Computed values

copper (space group No. 225), pair of substitutional silicon (replacing copper) and interstitial hydrogen atoms, 108-site supercell, 3.16 Å apart, sharing 3 host neighbours, H beside 6 Cu by DFT (r2SCAN) (remark: not checked against measurements) -> Eb (positive if bound) -0.022 eV
one Al atom on a perfect, vacancy-free 1T-PtS2 ML sheet (freestanding) by HSE06+rVV10 on r2SCAN+rVV10 geometries (remark: the same calculation in r2SCAN+rVV10 missed its lab check) -> −ΔE_ads at the most stable site, relative to the free atom 4.46 eV, transition-state energy for penetration relative to the free atom -1.59 eV
lone Au atom on a substrate-free pristine InSe single layer by RPBE on r2SCAN+rVV10 geometries (remark: the same calculation in r2SCAN+rVV10 missed its lab check) -> −ΔE_ads at the most stable site, relative to the free atom 1.29 eV
single Zn atom on freestanding monolayer 1H-MoS2 with one Mo and three adjacent S atoms removed from the upper face by rev-vdW-DF2 on r2SCAN+rVV10 geometries (remark: the same calculation in r2SCAN+rVV10 missed its lab check) -> −ΔE_ads at the most stable site, relative to the free atom 1.27 eV, energy at the most stable site relative to an adatom on the pristine sheet -1.12 eV
single Ga atom on freestanding monolayer 1H-WS2 with one W and three adjacent S atoms removed from the upper face by RPBE on r2SCAN+rVV10 geometries (remark: the same calculation in r2SCAN+rVV10 missed its lab check) -> −ΔE_ads at the most stable site, relative to the free atom 2.14 eV, transition-state energy for penetration relative to the free atom -1.29 eV, energy at the most stable site relative to an adatom on the pristine sheet -1.84 eV, energy at the through-sheet saddle point with respect to an adatom on the defect-free sheet -0.99 eV
one Pt atom on suspended single-layer 1H-TaS2 with one O substituting for S on the upper side by RPBE on rev-vdW-DF2 geometries (remark: the same calculation in r2SCAN+rVV10 missed its lab check) -> −ΔE_ads at the most stable site, relative to the free atom 3.51 eV, transition-state energy for penetration relative to the free atom -0.96 eV, energy at the most stable site relative to an adatom on the pristine sheet -0.43 eV, energy at the through-sheet saddle point with respect to an adatom on the defect-free sheet 2.12 eV
one Cr atom on free-standing monolayer 1H-WSe2 with two neighbouring empty Se columns by rev-vdW-DF2 on r2SCAN+rVV10 geometries (remark: the same calculation in r2SCAN+rVV10 missed its lab check) -> −ΔE_ads at the most stable site, relative to the free atom 2.84 eV, transition-state energy for penetration relative to the free atom -2.18 eV, energy at the most stable site relative to an adatom on the pristine sheet -1.95 eV, energy at the through-sheet saddle point with respect to an adatom on the defect-free sheet -1.29 eV
lone Sr atom on a substrate-free pristine GaS single layer by RPBE on r2SCAN+rVV10 geometries (remark: the same calculation in r2SCAN+rVV10 missed its lab check) -> −ΔE_ads at the most stable site, relative to the free atom 1.03 eV, transition-state energy for penetration relative to the free atom 2.69 eV